First-principles data

Mg₂O₄Si (space group P3̄m1, #164)
functional: the RPA on two polymorphs
correction by the RPA to the energy above the start: 0.0 meV per atom
energy above the start by the RPA: 0.0 meV per atom
lowering by the RPA of the energy above the start: 0.0 meV per atom

F₃La (space group P6₃/mmc, #194)
functional: the RPA on two polymorphs
correction by the RPA to the energy above the start: 0.0 meV per atom
energy above the start by the RPA: 0.0 meV per atom
lowering by the RPA of the energy above the start: 0.0 meV per atom

O₈Ti₃Zn₂ (space group P6₃mc, #186)
functional: the RPA on two polymorphs
correction by the RPA to the energy above the start: 0.0 meV per atom
energy above the start by the RPA: 0.0 meV per atom

beta-O₂Te (space group Pbca, #61)
functional: the RPA on two polymorphs
correction by the RPA to the energy above the start: 0.0 meV per atom
energy above the start by the RPA: 0.0 meV per atom

α-O₇V₂Zn₂
functional: the RPA on two polymorphs
correction by the RPA to the energy above the start: 0.0 meV per atom
energy above the start by the RPA: 0.0 meV per atom

NbO₅V (space group Pnma, #62)
functional: the RPA on two polymorphs
correction by the RPA to the energy above the start: 0.0 meV per atom
energy above the start by the RPA: 0.0 meV per atom

C₂Sr-II
functional: the RPA on two polymorphs
correction by the RPA to the energy above the start: 0.0 meV per atom
energy above the start by the RPA: 0.0 meV per atom

FeLiO₇P₂ (space group P2₁, #4)
functional: the RPA on two polymorphs
correction by the RPA to the energy above the start: 0.0 meV per atom
energy above the start by the RPA: 0.0 meV per atom
lowering by the RPA of the energy above the start: 0.0 meV per atom

cubic F₃Sc
functional: the RPA on two polymorphs
correction by the RPA to the energy above the start: 0.0 meV per atom
energy above the start by the RPA: 0.0 meV per atom

monoclinic C₂Ca-III
functional: the RPA on two polymorphs
correction by the RPA to the energy above the start: 0.0 meV per atom
energy above the start by the RPA: 0.0 meV per atom

t-O₂Zr
functional: the RPA on two polymorphs
correction by the RPA to the energy above the start: 0.0 meV per atom
energy above the start by the RPA: 0.0 meV per atom

γ-Ca₂O₄Si
functional: the RPA on two polymorphs
correction by the RPA to the energy above the start: 0.0 meV per atom
energy above the start by the RPA: 0.0 meV per atom

B1 MgSe
functional: the RPA on two polymorphs
correction by the RPA to the energy above the start: 0.0 meV per atom
energy above the start by the RPA: 0.0 meV per atom

alpha-P3N5 (space group C2/c)
functional: the RPA on two polymorphs
correction by the RPA to the energy above the start: 0.0 meV per atom
energy above the start by the RPA: 0.0 meV per atom

BeO (space group P4₂/mnm, #136)
functional: the RPA on two polymorphs
correction by the RPA to the energy above the start: 0.0 meV per atom
energy above the start by the RPA: 0.0 meV per atom
lowering by the RPA of the energy above the start: 0.0 meV per atom

HT-clinoenstatite MgO₃Si
functional: the RPA on two polymorphs
correction by the RPA to the energy above the start: 0.0 meV per atom
energy above the start by the RPA: 0.0 meV per atom